First-principles data

PbGeTeS [R3m] | HSE06 hybrid DFT | computed bandgap energy 0.99 eV
NbMoO4 [P-421m] | HSE06 hybrid DFT | computed bandgap energy 1.47 eV
ordered Na₂Ga₀.₅Al₀.₅TaO₅ [Cc] | HSE06 hybrid DFT | computed bandgap energy 4.28 eV
Pb₃Hf₂S₇ [Cmc2₁] | G0W0 with spin-orbit coupling | computed bandgap energy 2.22 eV
ZrTaONS2 [P21] | HSE06 hybrid DFT | computed bandgap energy 2.78 eV
LiSc₂Ni₂CuSn₂ [R3m] | HSE06 hybrid DFT | computed bandgap energy 0.00 eV
BaW6Te6 [P-6] | HSE06 hybrid DFT | computed bandgap energy 0.00 eV
K₂CdTiSe₄ [I4̄2m] | r²SCANh | computed bandgap energy 2.74 eV
Rb₄KTlCd₂Ga₂Se₈ [P2₁] | HSE06 hybrid DFT | computed bandgap energy 2.60 eV
GaZr₇N₈ [Fm3̄m] | r2SCAN meta-GGA | computed bandgap energy 0.00 eV
MnGa2Ge [P42/mnm] | HSE06 hybrid DFT | computed bandgap energy 0.11 eV
rutile GeO2 [P42/mnm], start: r²SCAN | GW (G0W0@r²SCAN) | computed bandgap energy 4.49 eV; vs experiment: band gap = 4.68 eV (rutile)
Ni₄SiB [P2₁/m] | r2SCAN meta-GGA | computed bandgap energy 0.00 eV
ordered Hf₀.₅Zr₀.₅O₂ [P2/c] | DD-r²SCANH with spin-orbit coupling | computed bandgap energy 7.00 eV
Al₂RhTa₃O₆F₁₂ [P3̄] | HSE06 hybrid DFT | computed bandgap energy 4.52 eV
TlCuO [P4₁] | r²SCAN+U | computed bandgap energy 0.95 eV